Simulation summary

ωB97M-V/C-PCM//B3LYP-D4 predicts that OH⁻-induced splitting of Si(OH)2F-GeH3 (SiGe model cluster) at its Si–Ge bond under aqueous conditions (3 additional explicit H₂O, etchant at 1 mol L⁻¹, associative reaction path) (remark: this method missed its lab check; ωB97M-V's barriers for Ge and SiGe are far above those from measured etch rates) has a Gibbs free energy barrier at 25 °C (largest rise from the reactants or any preceding minimum) of 43.0 kJ/mol and a common logarithm of the transition-state theory (TST) rate per bond per second in 1 molar etchant at 25 °C of 5.3.
rev-vdW-DF2 predicts that O-precovered Ir(211) (9.1 O per nm²) with adsorbed O3 (simulation cell of 1.09 nm² in the surface plane) (remark: this method missed its lab check on clean surfaces; the layer rearranges into a higher form than its reference, and a lower one may exist; an adsorbed state may be short-lived; it may split as it lands; a stray imaginary mode, so a lower structure may lie near; the layer has a lower arrangement that the search missed; the search may have missed a lower arrangement of the layer) has an adsorption energy difference from the bare surface (positive if weaker) of 2.40 eV.
PW6B95-D3(BJ)//ωB97X-D3(BJ) gives gaseous Rh(PH2)Cl2 (remark: the singlet is spin-contaminated, so the true gap may be twice this) an energy of the singlet state with respect to the triplet state of 14.3 kJ/mol.
HSE06 on r²SCAN geometries predicts that Si-site B at the Si core of the 90° Lomer dislocation in cubic SiC (silicon carbide) (F-43m, cubic) (Burgers vector 1/2⟨110⟩, line along ⟨110⟩, glide plane (001), core structure: 5/7 ring, one defect per 12.3 Å of line) (remark: the same calculation in r2SCAN missed its lab check in Si; the crystal between the cell's cores is strongly sheared) has a segregation energy from the bulk (charge state -1) to the dislocation core (charge state +1), Fermi level at mid-gap, sign chosen so that positive means attraction of 1.30 eV, a defect–dislocation binding energy for q = +1, positive for attraction of 3.32 eV, a defect–dislocation binding energy for q = 0, positive for attraction of 1.90 eV and a defect–dislocation binding energy for q = -1, positive for attraction of 1.11 eV.
rev-vdW-DF2 gives the band of the skeletal bend at CH bonded to two C and Ru (the lower in wavenumber of 2 such; one mode per cell) at the reacting site before the step C5H5* → C5H4* + H* (earlier: Cp is adsorbed alone) on Ru(0001) with no preadsorbed species (lateral cell size 1.0 nm²) (remark: not checked against measurements) an IR band intensity per simulation cell (electric field along the surface normal) of 0.0 km/mol.
PBE0-D3(BJ)/SMD//B3LYP-D4 gives the Si–O scission in SiF3–OAl(OH)3⁻ by OH⁻ in aqueous solution (cluster model for Al-bearing silicate) (3 additional explicit H₂O, etchant at 1 mol L⁻¹, associative reaction path) (remark: this method missed its lab check; continuum solvation is poor at so high a charge; includes the metal's uptake of water; the metal may hold too few waters; forms with a further bridge, which can be much lower, were left out) a ΔG of the reactant complex vs. separated reactants (25 °C) of 24.2 kJ/mol, a Gibbs free energy of the first intermediate (adduct) relative to the separated reactants at 25 °C of 37.7 kJ/mol, a Gibbs free energy of the second intermediate (adduct) relative to the separated reactants at 25 °C of -34.1 kJ/mol, a free energy of the third transition state (2 hydrogen transfers) relative to the isolated reactants at 25 °C of 22.2 kJ/mol, a Gibbs energy of the third reaction intermediate (adduct) minus the summed Gibbs energies of the individual reactants at 25 °C of 13.7 kJ/mol and a Gibbs energy of the Si–O bond-forming transition state TS4 referenced to infinitely separated reactants at 25 °C of 40.7 kJ/mol.
HISS gives P on Si's site next to a vacancy of N in β-Si3N4 (P63/m) (on the N site with 3 Si neighbours at a mean 1.74 Å, net spin 0 μB at charge -2 and 1 μB at charge -3) (remark: a lower electronic state was found; it has rearranged away from the named sites; such values missed their lab check) a reorganisation energy λ for q = -2, starting at the q = -3 equilibrium geometry of 1.58 eV, a Huang–Rhys factor for lattice relaxation after the charge-state change -3 → -2, evaluated in charge state -2 of 30, an effective phonon energy at charge -2, -2/-3 configuration coordinate of 49 meV, a reorganisation energy λ for q = -3, starting at the q = -2 equilibrium geometry of 1.77 eV, a Huang–Rhys factor for lattice relaxation after the charge-state change -2 → -3, evaluated in charge state -3 of 63 and an effective phonon energy at charge -3, -2/-3 configuration coordinate of 25 meV.
transition-state theory on HSE06-D3(BJ)//r²SCAN+rVV10 gives the etch step F2(g) → F (on a further Si and a further Ge) + F (on a further Si), with the surface's Si-Ge parted (the first reaction of F2 near the Si-Ge dimer bond of (*GeF)(*Si)2SiF) on Si0.5Ge0.5(100)-(2×1), with one F on each dimer atom (near the site: one Ge that starts bonded to F at 1.75, Si at 2.40, Si at 2.47 and Ge at 2.44 Å, 1.22 nm² cell) (remark: r2SCAN+rVV10 missed its lab check on barriers; another bond may react more easily; one random arrangement of the alloy) a log base 10 of the number of barrier crossings per second per open site from the gas at 25 °C and 1 Torr of -0.6, a log base 10 of the number of barrier crossings per second per open site from the gas at 250 °C and 1 Torr of 0.8 and a log base 10 of the number of barrier crossings per second per open site from the gas at 600 °C and 1 Torr of 1.7.
r²SCAN gives an O atom (bonded to 3 Ga; 3.33 Å from the defect) at interstitial H (charge -1; as a hydroxyl; nearest metals Ga at 2.4 Å, Ga at 2.5 Å, Ga at 2.5 Å, Ga at 2.6 Å and Zn at 2.6 Å) in non-crystalline Ga-Zn oxide of metal composition Ga:Zn = 5:1 (remark: not checked against measurements; a learned potential made the glass; metals trap two of the electrons; includes a lasting rearrangement of the glass; without the cell's charged background, about 0.2 eV higher per unit of positive charge; with the core hole its sign may differ) an initial-state ΔBE(O 1s) vs. the O mean in the defect-free film of 0.20 eV and an initial-state O 1s core-level shift (CLS) from the same atom's binding energy in the pristine structure of -0.04 eV.
harmonic transition-state theory on r²SCAN+rVV10//rev-vdW-DF2 gives the reaction Mo(PhEt)2* → Mo(PhEt)* + PhEt* on Mo(110) precovered with 9.1 O per nm² (1.75 nm² cell, PhEt: ethylbenzene) (remark: the same calculation in rev-vdW-DF2 missed its lab check on clean surfaces' barriers; includes a transfer of charge that depends on the cell, and is probably overstated; the path may rise further; only an estimate, as no saddle converged; may be too fast, as any rise to the separated fragments isn't counted) a log10 k_fwd (s⁻¹) at 200 °C of 5.6, a log10 k_fwd (s⁻¹) at 300 °C of 6.8 and a log10 k_fwd (s⁻¹) at 400 °C of 7.7.
r²SCAN+rVV10 on rescaled r²SCAN geometries gives S trapped at a vacancy of N in TiAlN2 (I41/amd) (S next to 3 Al and 3 Ti and 2 N) (remark: not checked against measurements; the small cell strains the interstitial, raising its energy) a ZPE-uncorrected E_bind(S_i–vacancy) with attraction taken as positive of 6.50 eV and a S–vacancy binding energy (relative to interstitial S, positive for attraction, with r2SCAN ZPE correction) of 6.50 eV.
DD-r²SCAN gives a substitutional Ag impurity at the Ti site in antiferrodistortive strontium titanate (μ_tot(q = 0) = 1 μB, μ_tot(q = -1) = 2 μB) (remark: one charge is never the lowest (negative U); depends on the cell's size; may include a distortion of the host itself; such values missed their lab check) a vertical photoluminescence energy for electron capture at charge 0 of 1.54 eV, a vertical photoionization energy for electron emission from charge state -1 of 3.67 eV, an E_em^vert (h⁺ capture, initial q = -1) of 0.08 eV and a vertical valence-band-to-defect transition energy, initial charge 0 of 2.21 eV.
r²SCAN ΔSCF on r²SCAN+rVV10 geometries predicts that a surface N atom (bonded to 3 Ga, and to Sn of the adsorbate; 0.1 Å above the adsorbate-free surface's top heavy atom) beside intact adsorbed Sn(NMe2)4 on clean GaN(10-10) surface (1.01 nm⁻² coverage) (remark: its lab check passed, but had no case like this) has a N 1s core ionization energy (relative to the vacuum level of the surface with no adsorbate, calibrated using one experimental peak) of 401.95 eV, a binding energy offset of the nitrogen 1s photoemission peak from the substrate's own peak of 0.16 eV, a ΔBE_initial(N 1s) vs. substrate peak of 0.22 eV and a ΔBE_final(N 1s) vs. substrate peak of -0.06 eV.
r²SCAN+rVV10 gives a T-phase (P42/nmc) Hf0.5Zr0.5O2 (001) film with 8 layers of metal ions and vacuum on both sides (indices based on a 3.6 × 3.6 × 5.2 Å unit cell, alternating Hf/Zr layers, 2 substitution(s) of 2 F for one O per 26 Å² on each side) (remark: not checked against measurements; it may have no barrier to the lower form; only metastable) an interlayer relaxation between cation layers 7 and 8 relative to the bulk (numbered from the surface with the higher vacuum level) of 7.5 %.
B2GP-PLYP-D3(BJ)//ωB97X-D3(BJ) predicts that the gas-phase dissociative electron attachment e⁻ + YH(NEtMe)2 → YH(NEtMe) + NEtMe⁻ (remark: not checked against measurements) has a thermodynamic threshold (T = 0 K) of 3.16 eV.
r²SCAN+rVV10 predicts that a C atom (in C2H6In; bonded to 3 H and In; one of 2 alike) of reacted InMe3 (split into C2H7InO (with OH from the slab, with no bond to the surface) and CH3 (on Si)) on Si(111) with a full monolayer of OH in on-top sites (0.87 nm⁻² coverage) (remark: an idealized termination; other products may be lower) has a d(C–H) of 1.09 Å, a d(C–In) of 2.13 Å and a height z (z = 0 at the top heavy atom of the adsorbate-free surface) of 3.1 Å.
r²SCAN+rVV10 predicts that the band of the Si-Cl stretch of Cl bonded to Si (mixed with the skeletal bend at Si bonded to Cl, two O and Si; the lower in wavenumber of 2 such; one mode per cell) at the reacting site after the step O-H* + O-Si(SiCl3)Cl2* → (O)2Si(SiCl3)Cl* + HCl (earlier: Si2Cl6 binds at O-H and loses Cl as HCl; SiCl3 = trichlorosilyl) on a-InGaZnO4 terminated by OH at an areal density of 6.9 nm⁻² (lateral cell size 1.2 nm²) (remark: one small patch, and a learned potential made the glass; the product may have lower forms) has an average length of the stretching bonds of 2.114 Å, an interatomic force constant along the bond axis, from the Cartesian Hessian of 9.5 eV/Å² and a relative weight of the specified vibration in the band of 41 %.
PBEsol on r²SCAN geometries gives Si on Zr's site (2.1 Å into the orthorhombic Hf0.5Zr0.5O2 from the electrode's outer plane that the polarization points towards; nearest its centre are Si at 0.0 Å, O at 1.8 Å and Ti at 2.6 Å) in a stack of Hf0.5Zr0.5O2 (orthorhombic) between TiN(111) contacts (remark: atoms' shifts narrowly missed their lab check; one small model of the interface; includes a wider rearrangement of the stack; atoms move off their sites; the stack's own moments are left out) a change in O 1s binding energy on introducing the defect (initial-state model, single atom, lower in value of 2 kinds of site 3.0 Å from the defect centre) of -0.45 eV, a defect-induced O 1s core-level binding energy shift (initial-state approximation, single atom at 3.0 Å from the defect centre, higher-valued of 2 groups there) of -0.04 eV, an initial-state Hf 4f binding energy shift due to the defect, for a single atom 3.0 Å from the defect centre of -0.48 eV, an initial-state O 1s binding energy shift due to the defect, for a single atom 3.2 Å from the defect centre of -0.32 eV, an initial-state Ti 2p binding energy shift due to the defect, for a single atom 3.3 Å from the defect centre of 0.41 eV and an initial-state O 1s binding energy shift due to the defect, for a single atom 3.3 Å from the defect centre of 0.08 eV.
LAK on r²SCAN geometries predicts that an O atom (bonded to 1 In, 2 Ga and 1 Zn; 2.64 Å from the defect) at an O vacancy (charge 0; the missing O was bonded to 2 In, 1 Ga and 1 Zn; nearest metals In at 1.7 Å, Ga at 1.8 Å, Zn at 2.2 Å, In at 2.4 Å and In at 3.4 Å) in amorphous In-Ga-Zn oxide (In:Ga:Zn = 3:2:1) (remark: such values missed their lab check; a learned potential made the glass) has an oxygen-17 quadrupolar coupling C_Q of 1.78 MHz.
DD-r²SCAN + one-dimensional multiphonon theory with HSE06 coupling gives an O vacancy defect paired with a substitutional C impurity at the O site in m-hafnium oxide (at O sites with 4 Hf neighbors (average 2.20 Å) and 3 Hf neighbors (average 2.08 Å), spin moment 0 μB in the 0 charge state and 1 μB in the -1 charge state) (remark: other routes probably dominate; such values missed their lab check badly, and real capture can be far faster) an electron trapping cross-section at 300 K, direct multiphonon mechanism, trap charge 0 before capture of 5.5e-17 cm².
r²SCAN+rVV10 gives the etch step (*O)2SiF2 + HF(g) + NH3(g) → (*O)SiF3 + *OH + NH3(g) (HF breaking the Si-O back bond, with NH3 as the proton's relay) on amorphous SiO2 with a surface OH concentration of 4.1 × 10¹⁴ cm⁻² (site with one Si atom initially bonded to two F (1.58, 1.58 Å) and two O (1.59, 1.61 Å), 1.45 nm² surface cell) (remark: not checked against measurements; a better way to the gas may need less; one patch of a glass that a learned potential made; one site of one small amorphous model; the product is barely a minimum; the reference surface relaxed to a lower form; the surface is metastable, as it has a lower form) a desorption energy of the volatile product of 0.85 eV.
RPBE//rev-vdW-DF2 gives the surface reaction AlH2I* → AlHI* + H* on aluminum-terminated D023-ZrAl3(110) (remark: this method puts whole depositions too far uphill) a reaction energy at infinite separation of the adsorbed species of 0.16 eV.
r²SCAN+rVV10//rev-vdW-DF2 predicts that the reaction Si2H6* → SiH3SiH2* + H* on Ni-terminated δ-Ni2Si(100) (axes b < a < c) precovered with 5.7 Cl per nm² (1.05 nm² cell) (remark: the same calculation in rev-vdW-DF2 missed its lab check on clean surfaces' barriers; the layer rearranges into a higher form than its reference, and a lower one may exist; an adsorbate has partly split; the barrier may be too high, as the path starts above the reactants' lowest state; the saddle has no imaginary mode on a rigid slab) has an E_TS − E(separately adsorbed products) of 1.08 eV.
r²SCAN+rVV10 on rescaled rev-vdW-DF2 geometries predicts that the Pt_Ni defect at a site 5.2 Å under the (100) surface of ferromagnetically ordered Ni (remark: the same calculation in rev-vdW-DF2 missed its lab check on pure metals) has an E_f(Pt_Ni) vs. solid Pt and FM bulk Ni of -0.20 eV.